Computed values

| crystal | symmetry | expt. | theory | result |
|---|---|---|---|---|
| F₆PaTl | P2/m | - | DFT-r2SCAN | crystal density 6.72 g/cm^3; E_compound − E_competing phases 1 meV atom⁻¹; cohesive energy per atom 5.27 eV/atom |
| AuIn₂ | R3̄m | AuIn2 (Fm-3m): density 10.3 g/cm³ | DFT-r2SCAN | crystal density 9.46 g/cm^3; E_compound − E_competing phases 132 meV atom⁻¹; cohesive energy per atom 2.92 eV/atom; DOS at EF 0.26 per eV per atom |
| Br₅Fr₄Tl | R3̄m | - | r²SCAN+rVV10 | crystal density 5.32 g/cm^3; E_compound − E_competing phases 57 meV atom⁻¹ |
| GdCdCrS4 | Imma | - | DFT-PBE | crystal density 4.68 g/cm^3; E_compound − E_competing phases 80 meV atom⁻¹; cohesive energy per atom 4.09 eV/atom |